DFT results

Crystal	System	Method	Remark	Base-10 logarithm of the forward reaction rate constant (s⁻¹) from the adsorbed complex at 300 °C	Base-10 logarithm of the forward reaction rate constant (s⁻¹) from the adsorbed complex at 400 °C
OH-terminated α-cristobalite SiO2(101) with 4.9 OH nm⁻² as single silanols	reaction B-O-H* + GaMe3 → B-O-GaMe2* + CH4 (next cycle's ligand exchange; following O-H* + BCl3 → O-BCl2* + HCl and then O-BCl2* + H2O → O-BCl(OH)* + HCl and then O-BCl(OH)* + H2O → O-B(OH)2* + HCl; the grafted B is bonded to one O of the surface), 1.63 nm² supercell	transition-state theory on r²SCAN+rVV10	this method missed its lab check on barriers	5.3	6.4